At the r²SCAN shifted to the HSE06 gap level, RbTl2NpF8 (I-4m2) shows a n∞ of 1.75, an electronic dielectric constant of 3.05, a refractive index at a wavelength of 589 nm of 1.85, a birefringence Δn at long wavelengths of 0.026, a birefringence (λ = 589 nm) of 0.054 and an E_onset (direct absorption, α = 1/μm) of 2.30 eV.

According to r²SCAN shifted to the HSE06 gap, Ag2InF5 (Cmcm) has a n∞ of 1.56, an electronic dielectric constant of 2.43, a refractive index at a wavelength of 589 nm of 1.58, a birefringence Δn at long wavelengths of 0.055, a birefringence (λ = 589 nm) of 0.060 and an Abbe number of 32.

At the r²SCAN shifted to the HSE06 gap level, BaSc2Si3O10 (P2_1/m) shows a n∞ of 1.75, an electronic dielectric constant of 3.05, a refractive index at a wavelength of 589 nm of 1.76, a birefringence Δn at long wavelengths of 0.037, a birefringence (λ = 589 nm) of 0.040 and an Abbe number of 58.

At the r²SCAN shifted to the HSE06 gap + spin-orbit coupling level, Ba2BiGa11O20 (Cm) shows a n∞ of 1.85, an electronic dielectric constant of 3.43, a refractive index at a wavelength of 589 nm of 1.89, a birefringence Δn at long wavelengths of 0.015, a birefringence (λ = 589 nm) of 0.016 and an Abbe number of 36.

According to r²SCAN+rVV10 shifted to the HSE06 gap, Cs3Cu2Cl7 (Ccce) has a n∞ of 1.93, an electronic dielectric constant of 3.74, a refractive index at a wavelength of 589 nm of 2.13, a birefringence Δn at long wavelengths of 0.218, a birefringence (λ = 589 nm) of 0.383 and an E_onset (direct absorption, α = 1/μm) of 2.65 eV.

According to r²SCAN+U shifted to the HSE06 gap, Bi2FeTiO6 (C2/c) has a n∞ of 2.49, an electronic dielectric constant of 6.22, a refractive index at a wavelength of 589 nm of 2.66, a birefringence Δn at long wavelengths of 0.075, a birefringence (λ = 589 nm) of 0.098 and an E_onset (direct absorption, α = 1/μm) of 2.45 eV.

At the r²SCAN+U shifted to the HSE06 gap level, FeV(P2O7)2 (P1) shows a n∞ of 1.95, an electronic dielectric constant of 3.82, a refractive index at a wavelength of 589 nm of 2.16, a birefringence Δn at long wavelengths of 0.180, a birefringence (λ = 589 nm) of 0.334 and an E_onset (direct absorption, α = 1/μm) of 2.35 eV.

According to r²SCAN shifted to the HSE06 gap, Na6AuF12 (P-1) has a n∞ of 1.65, an electronic dielectric constant of 2.73, a refractive index at a wavelength of 589 nm of 1.88, a birefringence Δn at long wavelengths of 0.316, a birefringence (λ = 589 nm) of 0.725 and an E_onset (direct absorption, α = 1/μm) of 2.40 eV.

According to r²SCAN+rVV10 shifted to the HSE06 gap, CsPbVS4 (P2_1/m) has a n∞ of 2.48, an electronic dielectric constant of 6.14, a refractive index at a wavelength of 589 nm of 2.75, a birefringence Δn at long wavelengths of 0.215, a birefringence (λ = 589 nm) of 0.363 and an E_onset (direct absorption, α = 1/μm) of 2.65 eV.

At the r²SCAN shifted to the HSE06 gap level, Ba4Tc3O10 (I4/mmm) shows a n∞ of 2.43, an electronic dielectric constant of 5.91, a refractive index at a wavelength of 589 nm of 2.62, a birefringence Δn at long wavelengths of 0.047, a birefringence (λ = 589 nm) of 0.087 and an Abbe number of 7.9.

According to r²SCAN+rVV10 shifted to the HSE06 gap, Sr2YbAsCl3 (P4/mmm) has a n∞ of 2.08, an electronic dielectric constant of 4.33, a refractive index at a wavelength of 589 nm of 2.74, a birefringence Δn at long wavelengths of 0.170, a birefringence (λ = 589 nm) of 0.701 and an E_onset (direct absorption, α = 1/μm) of 2.06 eV.

According to r²SCAN+rVV10 shifted to the HSE06 gap, CrSe2 (P6_3/mmc) has a n∞ of 4.71, an electronic dielectric constant of 22.2, a refractive index at a wavelength of 589 nm of 3.94, a birefringence Δn at long wavelengths of 2.146, a birefringence (λ = 589 nm) of 0.605 and an E_onset (direct absorption, α = 1/μm) of 0.67 eV.

At the r²SCAN shifted to the HSE06 gap level, gamma-NaBH4 shows a n∞ of 1.57, an electronic dielectric constant of 2.46, a refractive index at a wavelength of 589 nm of 1.59, a birefringence Δn at long wavelengths of 0.008, a birefringence (λ = 589 nm) of 0.008 and an Abbe number of 48. Measurements on NaBH4 (Fm-3m) find a refractive index of 1.547 (at 589 nm).

According to r²SCAN+rVV10 shifted to the HSE06 gap, Ag(NO3)2 (P2_1/c) has a n∞ of 2.04, an electronic dielectric constant of 4.15, a refractive index at a wavelength of 589 nm of 2.40, a birefringence Δn at long wavelengths of 0.157, a birefringence (λ = 589 nm) of 0.466 and an E_onset (direct absorption, α = 1/μm) of 2.26 eV.

At the r²SCAN+rVV10 shifted to the HSE06 gap level, La3AgSnSe7 (P63) shows a n∞ of 2.80, an electronic dielectric constant of 7.81, a refractive index at a wavelength of 589 nm of 3.09, a birefringence Δn at long wavelengths of 0.024, a birefringence (λ = 589 nm) of 0.011 and an E_onset (direct absorption, α = 1/μm) of 2.59 eV.

According to r²SCAN+U shifted to the HSE06 gap, Rb2KCeCl6 (P21/c) has a n∞ of 1.53, an electronic dielectric constant of 2.34, a refractive index at a wavelength of 589 nm of 1.54, a birefringence Δn at long wavelengths of 0.003, a birefringence (λ = 589 nm) of 0.003 and an Abbe number of 63.

At the r²SCAN+rVV10 shifted to the HSE06 gap level, LiAcOI2 (P4/nmm) shows a n∞ of 2.05, an electronic dielectric constant of 4.19, a refractive index at a wavelength of 589 nm of 2.10, a birefringence Δn at long wavelengths of 0.030, a birefringence (λ = 589 nm) of 0.031 and an Abbe number of 27.

At the r²SCAN shifted to the HSE06 gap level, Rb2Mo3O9(SeO3) (P6_3) shows a n∞ of 2.07, an electronic dielectric constant of 4.30, a refractive index at a wavelength of 589 nm of 2.15, a birefringence Δn at long wavelengths of 0.047, a birefringence (λ = 589 nm) of 0.061 and an Abbe number of 18.

According to r²SCAN+rVV10 shifted to the HSE06 gap, Tl3Np3ZrS8 (R-3m) has a n∞ of 2.87, an electronic dielectric constant of 8.26, a refractive index at a wavelength of 589 nm of 3.15, a birefringence Δn at long wavelengths of 0.441, a birefringence (λ = 589 nm) of 0.522 and an E_onset (direct absorption, α = 1/μm) of 0.97 eV.

According to r²SCAN shifted to the HSE06 gap, ZnBeSe2 (I-42d) has a n∞ of 2.42, an electronic dielectric constant of 5.85, a refractive index at a wavelength of 589 nm of 2.53, a birefringence Δn at long wavelengths of 0.030, a birefringence (λ = 589 nm) of 0.035 and an Abbe number of 18.

At the r²SCAN shifted to the HSE06 gap + spin-orbit coupling level, Cs2ZnPb (Cmcm) shows a n∞ of 3.32, an electronic dielectric constant of 11.0, a refractive index at a wavelength of 589 nm of 2.79, a birefringence Δn at long wavelengths of 0.880, a birefringence (λ = 589 nm) of 0.691 and an E_onset (direct absorption, α = 1/μm) of 0.97 eV.

At the r²SCAN shifted to the HSE06 gap level, Rb3Ho2TmO6 (C2/m) shows a n∞ of 1.83, an electronic dielectric constant of 3.33, a refractive index at a wavelength of 589 nm of 1.85, a birefringence Δn at long wavelengths of 0.059, a birefringence (λ = 589 nm) of 0.062 and an Abbe number of 43.

According to r²SCAN+rVV10 shifted to the HSE06 gap, ErSCl (Pmmn) has a n∞ of 2.09, an electronic dielectric constant of 4.35, a refractive index at a wavelength of 589 nm of 2.16, a birefringence Δn at long wavelengths of 0.171, a birefringence (λ = 589 nm) of 0.214 and an Abbe number of 20.

According to r²SCAN shifted to the HSE06 gap, NaMgAs (P4/nmm) has a n∞ of 2.67, an electronic dielectric constant of 7.15, a refractive index at a wavelength of 589 nm of 3.06, a birefringence Δn at long wavelengths of 0.067, a birefringence (λ = 589 nm) of 0.066 and an E_onset (direct absorption, α = 1/μm) of 1.82 eV.

At the r²SCAN+U+rVV10 shifted to the HSE06 gap level, Mn3F8 (Cc) shows a n∞ of 1.58, an electronic dielectric constant of 2.49, a refractive index at a wavelength of 589 nm of 1.61, a birefringence Δn at long wavelengths of 0.164, a birefringence (λ = 589 nm) of 0.194 and an Abbe number of 18.

According to r²SCAN+rVV10 shifted to the HSE06 gap, AgInP2Se6 (P-31c) has a n∞ of 2.82, an electronic dielectric constant of 7.95, a refractive index at a wavelength of 589 nm of 3.18, a birefringence Δn at long wavelengths of 0.356, a birefringence (λ = 589 nm) of 0.519 and an E_onset (direct absorption, α = 1/μm) of 2.09 eV.

At the r²SCAN+rVV10 shifted to the HSE06 gap level, CrH16C8O2Br2 (P-1) shows a n∞ of 1.67, an electronic dielectric constant of 2.80, a refractive index at a wavelength of 589 nm of 1.69, a birefringence Δn at long wavelengths of 0.060, a birefringence (λ = 589 nm) of 0.068 and an Abbe number of 48.

According to r²SCAN+U shifted to the HSE06 gap, RbMn(NO2)3 (R3) has a n∞ of 1.71, an electronic dielectric constant of 2.92, a refractive index at a wavelength of 589 nm of 1.74, a birefringence Δn at long wavelengths of 0.020, a birefringence (λ = 589 nm) of 0.019 and an Abbe number of 28.

According to r²SCAN shifted to the HSE06 gap, Ag9BS6 (P1) has a n∞ of 2.89, an electronic dielectric constant of 8.33, a refractive index at a wavelength of 589 nm of 3.14, a birefringence Δn at long wavelengths of 0.045, a birefringence (λ = 589 nm) of 0.134 and an E_onset (direct absorption, α = 1/μm) of 1.30 eV.

According to r²SCAN+rVV10 shifted to the HSE06 gap, NaSnBrCl2 (P2_1/m) has a n∞ of 2.05, an electronic dielectric constant of 4.18, a refractive index at a wavelength of 589 nm of 2.14, a birefringence Δn at long wavelengths of 0.091, a birefringence (λ = 589 nm) of 0.111 and an Abbe number of 14.

According to r²SCAN shifted to the HSE06 gap, K4BaPu3O12 (Im-3m) has a n∞ of 2.20, an electronic dielectric constant of 4.83, a refractive index at a wavelength of 589 nm of 2.76, an E_onset (direct absorption, α = 1/μm) of 2.21 eV, a theoretical absorption threshold measured from the band-gap energy of 0.21 eV and an E_onset (direct absorption, α = 10/μm) of 2.24 eV.

According to r²SCAN+rVV10 shifted to the HSE06 gap, Rb2LiSrCl5 (Cmc2_1) has a n∞ of 1.61, an electronic dielectric constant of 2.59, a refractive index at a wavelength of 589 nm of 1.63, a birefringence Δn at long wavelengths of 0.014, a birefringence (λ = 589 nm) of 0.014 and an Abbe number of 50.